DFT results

C1 Hf1 Zr2 (R-3m, #166) | r2SCAN | heat of formation -0.5 eV atom⁻¹
Be1 Y1 Zn4 (P-6m2, #187) | r2SCAN | rigidity modulus 61 GPa | elastic modulus 151 GPa
Ga1 Se2 Tl1 (I4/mcm, #140) | r2SCAN+rVV10 | energy liberated on incorporation of O<sub>2</sub> 4.55 eV per molecule | first-step gravimetric O<sub>2</sub> capacity 5.6 %
Nb1 Se8 V1 (P422, #89) | r2SCAN | bulk modulus B 50 GPa